{"compound": "Sc4IrGa12 intermetallic", "space_group": "Im-3m", "method": "DFT (r2SCAN)", "theoretical density [g/cm³]": 6.97, "energy relative to the most stable decomposition products [meV/atom]": 14, "cohesive energy Ec [eV/atom]": 3.93, "N(EF) [per eV per atom]": 0.27}
{"compound": "La3MnAlS7 (lanthanum manganese aluminum sulfide)", "space_group": "P63", "method": "DFT (r2SCAN)", "theoretical density [g/cm³]": 4.35, "energy relative to the most stable decomposition products [meV/atom]": -21, "cohesive energy Ec [eV/atom]": 5.34}
{"compound": "Tb2MoSi2 (terbium molybdenum silicide)", "space_group": "C2/m", "method": "DFT (r2SCAN)", "theoretical density [g/cm³]": 7.57, "energy relative to the most stable decomposition products [meV/atom]": 52, "N(EF) [per eV per atom]": 0.37}
{"compound": "Rb7Hg4TlTe4", "space_group": "P-43m", "method": "r²SCAN+rVV10", "theoretical density [g/cm³]": 5.85, "cohesive energy Ec [eV/atom]": 2.13}
{"compound": "Cs2TiW3O12 (cesium titanium tungsten oxide)", "space_group": "R3m", "method": "DFT (r2SCAN)", "theoretical density [g/cm³]": 6.47, "energy relative to the most stable decomposition products [meV/atom]": -9, "cohesive energy Ec [eV/atom]": 6.12}
{"compound": "GaSb5 (gallium antimonide)", "space_group": "R3m", "system": "no spin", "method": "r²SCAN+rVV10", "theoretical density [g/cm³]": 6.13, "cohesive energy Ec [eV/atom]": 2.83, "N(EF) [per eV per atom]": 0.31}
{"compound": "Ca2LiI2Cl2F", "space_group": "P-1", "method": "r²SCAN+rVV10", "theoretical density [g/cm³]": 2.85, "cohesive energy Ec [eV/atom]": 4.02}
{"compound": "Ba24Bi15O64N", "space_group": "R3m", "method": "DFT (r2SCAN)", "theoretical density [g/cm³]": 6.54, "energy relative to the most stable decomposition products [meV/atom]": 111, "cohesive energy Ec [eV/atom]": 4.48}
{"compound": "CaGe3 (calcium germanide)", "space_group": "Cmcm", "method": "DFT (r2SCAN)", "theoretical density [g/cm³]": 4.88, "energy relative to the most stable decomposition products [meV/atom]": 180, "cohesive energy Ec [eV/atom]": 3.67, "N(EF) [per eV per atom]": 0.33}
{"compound": "CoNi2B3 (cobalt nickel boride)", "space_group": "Cmcm", "method": "DFT (r2SCAN)", "theoretical density [g/cm³]": 7.38, "energy relative to the most stable decomposition products [meV/atom]": 10, "cohesive energy Ec [eV/atom]": 5.66, "N(EF) [per eV per atom]": 0.32}
{"compound": "Sr2Ca3V3O13", "space_group": "P21/m", "method": "r²SCAN+U", "theoretical density [g/cm³]": 3.56, "energy relative to the most stable decomposition products [meV/atom]": 33}
{"compound": "Ta3W2Sn intermetallic", "space_group": "P4/nmm", "method": "r²SCAN+rVV10", "theoretical density [g/cm³]": 15.88, "cohesive energy Ec [eV/atom]": 7.55, "N(EF) [per eV per atom]": 0.652}
{"compound": "CaRuO4 (calcium ruthenium oxide)", "space_group": "Pbcn", "method": "DFT (r2SCAN)", "theoretical density [g/cm³]": 4.32, "energy relative to the most stable decomposition products [meV/atom]": 3, "cohesive energy Ec [eV/atom]": 5.11}
{"compound": "Ni2V2O7 (nickel vanadium oxide)", "space_group": "C2/m", "method": "r²SCAN+rVV10", "theoretical density [g/cm³]": 4.33, "energy relative to the most stable decomposition products [meV/atom]": 68, "cohesive energy Ec [eV/atom]": 5.66}
{"compound": "Hf10CuC8S4", "space_group": "P2/m", "method": "DFT (r2SCAN)", "theoretical density [g/cm³]": 10.57, "energy relative to the most stable decomposition products [meV/atom]": 36, "cohesive energy Ec [eV/atom]": 7.29, "N(EF) [per eV per atom]": 0.11}
{"compound": "Cr4Gd4SiO20", "space_group": "C2/m", "method": "DFT (r2SCAN)", "theoretical density [g/cm³]": 4.92, "energy relative to the most stable decomposition products [meV/atom]": 16, "cohesive energy Ec [eV/atom]": 5.84}